DFT results

According to r2SCAN+rVV10, TlBa₂TaO₆ (I4/m) has a formation energy from the elements of -2.75 eV atom⁻¹. According to DFT (r2SCAN), CaAl2Si2-type BaCd₂As₂ has a volume per atom of 27.7 Å^3/atom. At the r2SCAN+rVV10 level, FeO(OH)·2H2O (P21) shows a formation energy from the elements of -1.18 eV atom⁻¹. According to DFT (r2SCAN), GdPaPt₂ (Amm2) (remark: the magnetic order is undecided) has a net magnetic moment μ of 0.00 μB/atom.